HSE06 ΔSCF on r2SCAN geometries run on amorphous-phase InGaZnO₄, Zn atom (neighbours O at 1.90, 1.91 and 1.98 Å; H at 1.70 Å; nearest metal Ga at 2.94 Å; 1.7 Å from the defect) at an O vacancy holding one H (charge -1; as H on metal; the missing O was bonded to 1 In, 1 Ga and 1 Zn; nearest metals Zn at 2.0 Å, In at 2.1 Å, Ga at 2.2 Å, Ga at 2.6 Å and Ga at 2.9 Å) (remark: not checked against measurements; a learned potential made the glass; it may ionize in a larger cell; metals trap two of the electrons, and in HSE06 such forms are almost never as stable as charge +1; without the cell's charged background, about 0.2 eV higher per unit of positive charge) finished: Zn 2p core-level shift (CLS) from the mean Zn binding energy in the pristine film = -0.17 eV